Simulation summary

formula; case; theory; remark; ETS − E(gas-phase reactant) [eV]
elementary step N2H4* → NH2NH* + H* on CH2CHCH2-covered Mo(110) with 2.7 preadsorbed CH2CHCH2 per nm²; lateral cell area: 1.12 nm²; rev-vdW-DF2; "this method missed its lab check on clean surfaces' barriers; any barrier to entering the layer is left out"; -0.56
CH₃CH₂OH(ad) → CH₃CH₂O(ad) + H(ad) on EtCp/Ru(0001) (EtCp precoverage 1.9 × 10¹⁴ cm⁻²); cell cross-section 1.59 nm^2; r²SCAN+rVV10//rev-vdW-DF2; "the same calculation in rev-vdW-DF2 missed its lab check on clean surfaces' barriers; any barrier to entering the layer is left out"; -0.14
elementary step O₂* → 2O* on Ir(111) with an O precoverage of 5.8 × 10¹⁴ atoms/cm²; cell cross-section 1.03 nm^2; optB88-vdW//rev-vdW-DF2; "the same calculation in rev-vdW-DF2 missed its lab check on clean surfaces' barriers; any barrier to entering the layer is left out"; -1.16
loss of one Cl atom from adsorbed Si₂Cl₆ to the surface, forming SiCl₂SiCl₃* and Cl*, on Si-terminated TiSi₂ (C54) (111); -; RPBE//rev-vdW-DF2; -; 1.27
decomposition of adsorbed Al(acac)Cl₂ to adsorbed AlCl₂ and an adsorbed acetylacetonate ligand on the Al/Ir-terminated (110) surface of IrAl; acac: acetylacetonate; RPBE//rev-vdW-DF2; -; 0.93
dissociation of adsorbed H₂O into adsorbed OH and H on O-covered, Si-terminated tetragonal MoSi₂(112) (7.3 O nm⁻²); cell cross-section 1.24 nm^2; r²SCAN+rVV10//rev-vdW-DF2; "the same calculation in rev-vdW-DF2 missed its lab check on clean surfaces' barriers; the layer has a lower arrangement that the search missed; the barrier may be too high, as the path starts above the reactants' lowest state; the surface itself rearranges; counts from the reactant's rearranged layer; the top may be too high, as its layer is in a higher form than the reactant's; may include a further rebuilding of the surface; any barrier to entering the layer is left out"; 0.17
SiCl₃N(C(CH₃)(NCH₃))(CH₃)* → Me-amd* + SiCl₃* on the Si-terminated CoSi₂(111) surface; Me-amd: N,N'-dimethylacetamidinate; r²SCAN+rVV10//rev-vdW-DF2; "the same calculation in rev-vdW-DF2 missed its lab check; only an estimate, as no saddle converged"; 0.13
reaction Rh(cod)(Cp)* → Rh(cyclo[CCHCHCHCH])(cod)* + H* on Rh(111) precovered with 5.7 NH per nm²; 1.57 nm² cell, cod: 1,5-cyclooctadiene; RPBE//rev-vdW-DF2; any barrier to entering the layer is left out; 1.77